rhombohedral SrNiSi2 (R-3m)
functional: DFT-r2SCAN
formation energy: -0.6 eV/atom

tetragonal ScNiC2 (P4/nmm)
functional: DFT-PBEsol
formation energy: -0.4 eV/atom

(001)-oriented monoclinic In2Sn surface (C2/m), thickness t = 13.0 Å
functional: DFT-PBEsol
surface energy: 0.5 J/m2

(11-20)-oriented rhombohedral Co4NiCu2 surface (R-3m), thickness t = 6.2 Å
functional: mTASK
net magnetic moment: 1.2 μB/atom